Calculated properties

GGA-PBEsol gives the (010) facet of Cr2Pd6Ni in Fmmm (11.1-Å-thick slab) (remark: not the ground state) a vacuum work function of 4.87 eV.
HISS predicts that the (010) facet of RuNi5 in Pmmn (11.2-Å-thick slab) has a vacuum work function of 4.03 eV.
r2SCAN+D3(BJ) predicts that Sb substituting for Se (site 1 of 5) in a sheet of Hf3TiS3Se5 (1 in 15) (remark: doubtful) has a vacuum work function of 5.65 eV.
LDA gives the (10-10) facet of ScNi2Sb in P63/mmc (7.2-Å-thick slab) a vacuum work function of 3.87 eV.
vdW-DF-cx predicts that the (110) facet of BaLa3 in P4/mmm (13.1-Å-thick slab) has a vacuum work function of 1.40 eV.
HSE06 predicts that the (101) surface of Rh5Zn in P4/mmm (5.2 Å film) has a vacuum work function of 4.72 eV.
r2SCAN+D3(BJ)-ATM gives the (001) facet of CrB-type yttrium monosilicide (5.7-Å-thick slab) a vacuum work function of 3.10 eV.
r2SCAN+rVV10 predicts that the (100) facet of Ni7GaP2 in I4/mmm (3.6-Å-thick slab) has a vacuum work function of 4.81 eV.